Calculated properties

The etch step (*O)2SiF2 + HF(g) + HF(g) → (*O)SiF3 + *OH + HF(g) (HF breaking the Si-O back bond, with a second HF as the proton's relay) on silanol-terminated alpha-quartz SiO2 (0001) surface, 9.7 OH nm⁻², all geminal (1.44 nm² supercell) was studied in ωB97M-V//r2SCAN+rVV10 (remark: r2SCAN+rVV10 missed its lab check on barriers; a higher saddle may lie on the way; the saddle covers only a later part of the step; the saddle covers only part of the step), where its E_TS − E_products(ads) equals 0.70 eV. The etch step (*Si)SiF3 + HCl(g) → *SiH + SiClF3(g) (HCl breaking the last Si-Si back bond; once the site has reacted with 2 F2) on Si(100)-(2×1):F with one F per dimer atom (cell area 1.18 nm²) was studied in r2SCAN+rVV10 (remark: this method missed its lab check on barriers; may include the relief of strain in an etched pit), where its transition-state energy relative to the adsorbed products equals 2.85 eV.